Calculated properties

r2SCAN+rVV10 gives the reaction O-H* + GeCl4 → O-GeCl3* + HCl on a-SiO2 in the dried state (surface concentration of free OH: 1.4/nm²) with Si sites that are strained and exposed (1.45 nm² cell) (remark: one patch of a glass that a learned potential made; the slab has a lower form) a length of the new Ge-O bond in the product of 1.74 Å.
hybrid DFT (HSE06) predicts that free-standing 2H-MoSe2 monolayer with P at the Se site (remark: the carrier is lower when delocalised; such values missed their lab check) has a transition level above valence band (+1/0) of -0.34 eV, a transition level below conduction band (+1/0) of 2.31 eV and a transition level relative to the vacuum level (+1/0) of -6.06 eV.